Simulation summary

Ti2Ni-type Hf2Rh by DFT (r2SCAN) → Hf-5d N(E_F) per eV per Hf atom 0.79, Rh-4d N(E_F) per eV per Rh atom 0.33
alpha-PbCl2-type F2Mn by r²SCAN+U → bulk modulus K 85 GPa [measured: F2Mn (rutile, P42/mnm): bulk modulus 85 GPa (298 K, pressure derivative fixed at 4.2, high-pressure X-ray diffraction)]